Simulation summary

We ran rev-vdW-DF2 on RuOF adsorbed on Ru(0001) with an O precoverage of 3.9 nm⁻² (simulation cell of 1.02 nm² in the surface plane) and found that its Bader net charge Q_ads is -0.70 e, its work-function difference between the surface with and without the adsorbate is 0.45 eV and its highest harmonic vibrational frequency of the adsorbate is 612 1/cm.
When RuO4* on Al-terminated RuAl(100) precovered by C2H5* at 4.7 nm⁻² (simulation cell of 1.07 nm² in the surface plane) is calculated with rev-vdW-DF2 (remark: the layer rearranges into a higher form than its reference, and a lower one may exist), the Bader net charge Q_ads is -5.11 e, the work-function difference between the surface with and without the adsorbate is 0.40 eV and the highest harmonic vibrational frequency of the adsorbate is 567 1/cm.
We ran rev-vdW-DF2 on Mo(C6H6)(CO)2 adsorbed on Mo(110) precovered with 11.4 O per nm² (1.75 nm² cell) (remark: the layer rearranges into a higher form than its reference, and a lower one may exist; the layer has a lower arrangement that the search missed) and found that its Bader net charge Q_ads is -1.13 e, its work-function difference between the surface with and without the adsorbate is -0.99 eV and its highest harmonic vibrational frequency of the adsorbate is 3129 1/cm.
We ran r2SCAN+rVV10 on atomic H adsorbed on TiN(111), with a full layer of O in the places of the next N (1.08 adsorbates per nm²) (remark: an idealized termination) and found that its sum of the net atomic Bader charges over the adsorbate is 0.63 e, its ΔΦ_ads is -0.56 eV and its absolute Hirshfeld spin moment of the adsorbate is 0.00 μB.
When Al(MeCp)I adsorbed on Al/Sc-terminated Al3Sc(111) is calculated with rev-vdW-DF2 (remark: an adsorbate has partly split), the Bader net charge Q_ads is -0.59 e, the work function shift on adsorption at 1 adsorbate per 1.16 nm² is -0.61 eV and the highest harmonic vibrational frequency of the adsorbate is 3149 1/cm.
We ran r2SCAN+rVV10 on N2O(ads) on surface-fluorinated monoclinic-phase HfO2(-111) with 18.3 F per 100 Å² (non-dissociative adsorption, θ = 0.76 nm⁻²) (remark: the surface is metastable, as it has a lower form) and found that its sum of the net atomic Bader charges over the adsorbate is 0.03 e and its shift in the local vacuum level above the surface upon adsorption is -0.25 eV.
We ran r2SCAN+rVV10 on OH adsorbed on Si(111)-(1×1)-H with monolayer H termination of the top Si atoms (non-dissociative adsorption, θ = 0.87 nm⁻²) (remark: a bond of the surface opens; some Bader basins are ill defined) and found that its sum of the net atomic Bader charges over the adsorbate is -0.83 e.
When Cl adatom on Ir(111) precovered with 16.5 Si atoms per nm² (simulation cell of 1.03 nm² in the surface plane) is calculated with rev-vdW-DF2 (remark: the layer has a lower arrangement that the search missed; the layer is metastable), the Bader net charge Q_ads is -0.73 e, the work-function difference between the surface with and without the adsorbate is 0.22 eV and the highest harmonic vibrational frequency of the adsorbate is 334 1/cm.
When the CH2C(O)CH2O adsorbate on Cu(111) is calculated with rev-vdW-DF2, the Bader net charge Q_ads is -1.08 e, the work function shift on adsorption at 1 adsorbate per 0.9 nm² is -0.57 eV and the highest harmonic vibrational frequency of the adsorbate is 3116 1/cm.
When CH3N(CH3)CH2CH2NCH3/CoSi2(111) (Si-terminated) is calculated with rev-vdW-DF2, the Bader net charge Q_ads is -0.63 e, the work function shift on adsorption at 1 adsorbate per 1.12 nm² is -1.64 eV and the highest harmonic vibrational frequency of the adsorbate is 3044 1/cm.
We ran rev-vdW-DF2 on Al(CH2CHCH2)I* on Al/Ni-terminated NiAl(110) and found that its Bader net charge Q_ads is 0.29 e, its work function shift on adsorption at 1 adsorbate per 0.94 nm² is -0.38 eV and its highest harmonic vibrational frequency of the adsorbate is 3107 1/cm.
When CO2* on hexagonal La2O3(0001) hydroxylated to 10.0 OH per nm² (non-dissociative adsorption, θ = 0.83 nm⁻²) is calculated with r2SCAN+rVV10 (remark: one of several forms of this termination; the surface is metastable, as it has a lower form; a bond of the surface opens), the sum of the net atomic Bader charges over the adsorbate is -0.31 e and the shift in the local vacuum level above the surface upon adsorption is 0.97 eV.
We ran r2SCAN+rVV10 on adsorbed MoCl5 on bare Rh(111) (non-dissociative adsorption, θ = 1.01 nm⁻²) (remark: the clean slab may have lower forms) and found that its sum of the net atomic Bader charges over the adsorbate is -0.73 e, its ΔΦ_ads is 0.54 eV and its absolute Hirshfeld spin moment of the adsorbate is 1.29 μB.
We ran r2SCAN+rVV10 on MoOCl4 on an a-Al2O3 surface with an OH density of 7.2 nm⁻² (non-dissociative adsorption, θ = 0.90 nm⁻²) (remark: one small patch, and a learned potential made the glass; the surface is metastable, as it has a lower form) and found that its sum of the net atomic Bader charges over the adsorbate is -0.09 e and its shift in the local vacuum level above the surface upon adsorption is 0.72 eV.
We ran r2SCAN+rVV10 on SiH4 adsorbed on InP(100)-(2×2), ending in P dimers with one H each (coverage 0.72 per nm², intact) and found that its sum of the net atomic Bader charges over the adsorbate is -0.02 e and its shift in the local vacuum level above the surface upon adsorption is -0.08 eV.
When HF adsorbed on hydroxylated bixbyite Y2O3(111), with 3.1 bridging OH per nm² (coverage 0.52 per nm², intact) is calculated with r2SCAN+rVV10 (remark: at best metastable, as a reacted form is lower in r2SCAN+rVV10; a bond of the surface opens), the sum of the net atomic Bader charges over the adsorbate is -0.09 e and the shift in the local vacuum level above the surface upon adsorption is 0.44 eV.
We ran r2SCAN+rVV10 on CH4 adsorbed on amorphous SiO2 with 4.1 Si-CH3 per nm² (coverage 0.69 per nm², intact) (remark: one small patch, and a learned potential made the glass) and found that its sum of the net atomic Bader charges over the adsorbate is 0.00 e and its shift in the local vacuum level above the surface upon adsorption is 0.02 eV.
We ran rev-vdW-DF2 on CH3CHC adsorbate on Ni-terminated δ-Ni2Si(100) (lattice axes b < a < c) and found that its Bader net charge Q_ads is -0.92 e, its work function shift on adsorption at 1 adsorbate per 1.05 nm² is -0.42 eV and its highest harmonic vibrational frequency of the adsorbate is 3019 1/cm.